Simulation summary

Formula, Case, Functional, Remark, Morse-corrected vibrational frequency [cm-1]
a-SiO2 terminated by OH at an areal density of 4.1 nm⁻², "band of the O-H stretch of hydrogen-bonded OH bonded to Si (the lower in wavenumber of 2 such; one mode per cell) at the reacting site before the step O-H* + SiH3(NiPr2) → O-SiH3* + HNiPr2, 1.5 nm² surface cell", r²SCAN+rVV10, "such values missed their lab check in r2SCAN+rVV10; one small patch, and a learned potential made the glass; rough for a hydrogen-bonded group", 3277